Cl2 on Si(111) terminated by one H atom per surface Si atom, coverage 0.87 per nm², intact by r²SCAN+rVV10 (remark: at best metastable, as a reacted form is lower in r2SCAN+rVV10) → shortest nonbonded Cl···H distance between adsorbate Cl and surface H 2.14 Å, largest change in Cl-Cl bond length on adsorption 0.046 Å